DFT results

We ran WC on Al6Ni2Ru (P-3m1, No. 164) and found that its density of states N(E) averaged over approximately E_F ± 0.2 eV is 0.495 states/eV per atom.
We ran PBE on O6Sr2TaTi (P4/mmm, No. 123) (under uniaxial strain of +3% in the [100] direction) and found that its density of states N(E) averaged over approximately E_F ± 0.2 eV is 0.229 states/eV per atom, its E_strained − E_unstrained is 9.912 meV/atom and its uniaxial stress σ (positive in tension) is 8.071 GPa.
We ran LDA on MoPt (Pmma) and found that its density of states N(E) averaged over approximately E_F ± 0.2 eV is 0.716 states/eV per atom and its avg. Fermi velocity v_F is 3.775 10⁵ m/s.
We ran rSCAN on WVSeTe3 (P3m1) and found that its density of states N(E) averaged over approximately E_F ± 0.2 eV is 0.192 states/eV per atom, its spin polarization near the Fermi level is 56.12 % and its largest on-site spin moment is 1.207 μ_B.
When Li2NbOsS6 (R3, No. 146) is calculated with RPBE, the density of states N(E) averaged over approximately E_F ± 0.2 eV is 0.647 states/eV per atom.
We ran rev-vdW-DF2 on C3Ta2Ti (P-3m1, No. 164) (under uniaxial strain of -3.6% in the [0001] direction) and found that its density of states N(E) averaged over approximately E_F ± 0.2 eV is 0.317 states/eV per atom.
When NbP (P63/mmc, No. 194) (starting from the wurtzite structure) is calculated with r²SCAN, the density of states N(E) averaged over approximately E_F ± 0.2 eV is 0.485 states/eV per atom.
When Pd2Ge (P63/mmc) (at 12 GPa) is calculated with r²SCAN, the density of states N(E) averaged over approximately E_F ± 0.2 eV is 0.439 states/eV per atom.
When HfSe2 (Fm-3m) is calculated with PBE+D3(BJ), the density of states N(E) averaged over approximately E_F ± 0.2 eV is 0.289 states/eV per atom, the avg. Fermi velocity v_F is 5.399 10⁵ m/s and the relative energy vs. the P21/c polymorph is 260.4 meV/atom.
We ran revPBE on ReRu3 (P63/mmc, No. 194) (+2.25% (10-10) biaxial strain, out-of-plane dimension fixed) and found that its density of states N(E) averaged over approximately E_F ± 0.2 eV is 0.744 states/eV per atom.
We ran PBE+D2 on AgAlCo (P3m1, No. 156) (keeping the CoCuAl lattice) and found that its density of states N(E) averaged over approximately E_F ± 0.2 eV is 0.691 states/eV per atom, its avg. Fermi velocity v_F is 3.529 10⁵ m/s, its spin polarization near the Fermi level is -30.34 % and its largest on-site spin moment is 0.842 μ_B.
We ran PBEsol on CoNiPd2 (Cm, No. 8) and found that its density of states N(E) averaged over approximately E_F ± 0.2 eV is 1.229 states/eV per atom, its avg. Fermi velocity v_F is 2.527 10⁵ m/s, its spin polarization near the Fermi level is -76.12 % and its largest on-site spin moment is 1.986 μ_B.